DFT results

Within r²SCAN, tetragonal PrCu2Sn2 (space group P4/nmm, tetragonal) is found to have a net spin moment of 0.5 μB/atom.
hexagonal V4AuC2S (space group P-6m2, hexagonal) was studied in GGA-PBEsol, where its B0 equals 216 GPa.
Within LAK, a Bi dopant on a Si site (BiSi) in rhombohedral Li4Pt3Si (space group R32, rhombohedral) (site fraction 1/4) is found to have a near-Fermi-level density of states (DOS, window half-width ≈ 0.4 eV) of 0.250 states/eV per atom.
Within r2SCAN+rVV10+SOC, a Zn dopant on a Sn site (ZnSn) (next to 2 Bi, 6 Sc and 4 Sn) in tetragonal Sc2Sn3Bi (space group I41/amd, tetragonal) (site fraction 1/12) (remark: doubtful: it includes the strain energy of another functional's geometry) is found to have a substitutional energy of 0.5 eV.
Within GGA-PBEsol, tetragonal ZrTiFe2(110) surface (space group P4/mmm, tetragonal) (6.4 Å thick layer) is found to have a surface energy per unit area of 2.4 J/m2.
K2MgSnTe4 (space group I-42m) was studied in HSE, where its mh* (harmonic average over directions) equals 0.625 mₑ.
Within r2SCAN+SOC, tetragonal SrRuP (space group P4/nmm, tetragonal) is found to have a ΔEf of -1.0 eV per atom.
Within N12-SX, monoclinic BaScAuSe3 (space group P21/m, monoclinic) is found to have a calculated band gap of 0.9 eV.
orthorhombic Ta5VCrGa (space group Pmm2, orthorhombic) was studied in r²SCAN (remark: doubtful), where its νH equals 0.276, its longitudinal acoustic velocity (polycrystalline average) equals 4.743 km s⁻¹, its polycrystalline transverse sound velocity equals 2.638 km s⁻¹ and its elastic Debye temperature θD equals 343.1 K.
The (001) surface of MgMnF4 (space group C2/c) (5.5 Å film) was studied in r²SCAN, where its E_vac − E_CBM equals 2.5 eV.
Within GGA-PBEsol, monoclinic Al5P3As2(010) surface (space group Cm, monoclinic) (5.9 Å thick layer) is found to have an E_vac − E_CBM of 5.2 eV.
monoclinic V2AgGa (space group P21/m, monoclinic) was studied in HSE, where its calculated band gap equals 0.0 eV.
rhombohedral CaPtZn2(11-20) surface (space group R3m, rhombohedral) (8.7 Å thick layer) was studied in MVS, where its work function Φ equals 3.6 eV.
Within MACE-MPA-0 (machine-learned potential), monoclinic Ga2AlB2As5(010) surface (space group Cm, monoclinic) (7.4 Å thick layer) is found to have a surface energy per unit area of 0.4 J/m2.
Within r2SCAN+SOC, hexagonal Hf4GaSnN2(11-20) surface (space group P-6m2, hexagonal) (6.4 Å thick layer) is found to have a near-Fermi-level density of states (DOS, window half-width ≈ 0.2 eV) of 0.490 states/eV per atom.
Within HSEsol, a neutral vacant Bi site (VBi) in trigonal Y3As2Bi (space group P-3m1, trigonal) (supercell of 24 atoms) is found to have a near-Fermi-level density of states (DOS, window half-width ≈ 0.4 eV) of 0.246 states/eV per atom.